Computed values

- titanium dioxide–gallium nitride interface: r2SCAN with hybrid band edges (remark: a learned potential made the glass) hole barrier height 0.924 eV; vs experiment: the interface of GaN with TiO2: valence band offset 0.09 eV (GaN's edge is the higher, oxidised Ti film, XPS)
- amorphous Al0.9Sn0.1O0.94N0.4 on GaN: r2SCAN with hybrid band edges (remark: a learned potential made the glass) hole barrier height 0.566 eV
- HfTl on amorphous ZrO2: r2SCAN with HSE06 band edges (remark: a learned potential made the glass; doubtful) hole barrier height 4.23 eV
- alumina with a HfSi3 overlayer: r2SCAN with HSE06 band edges (remark: a learned potential made the glass; doubtful) hole barrier height 4.35 eV
- amorphous Zr0.6Ti0.4O2 on GaN: r2SCAN with hybrid band edges (remark: a learned potential made the glass) hole barrier height 1.03 eV
- zirconia with a W3Rh overlayer: r2SCAN with HSE06 band edges (remark: a learned potential made the glass; doubtful) hole barrier height 3.74 eV
- hafnium silicate with a Lu3Ni overlayer: r2SCAN with HSE06 band edges (remark: a learned potential made the glass; doubtful) hole barrier height 5.09 eV
- zirconia with a Nb3Ti overlayer: r2SCAN with HSE06 band edges (remark: a learned potential made the glass; doubtful) hole barrier height 4.17 eV
- BeRu on amorphous HfO2: r2SCAN with HSE06 band edges (remark: a learned potential made the glass; doubtful) hole barrier height 3.71 eV
- hafnium oxide with a HfW overlayer: r2SCAN with HSE06 band edges (remark: a learned potential made the glass; doubtful) hole barrier height 4.38 eV
- IrMg on amorphous HfO2: r2SCAN with HSE06 band edges (remark: a learned potential made the glass; doubtful) hole barrier height 4.22 eV
- silica with a Pt3Ag overlayer: r2SCAN with HSE06 band edges (remark: a learned potential made the glass; doubtful) hole barrier height 4.81 eV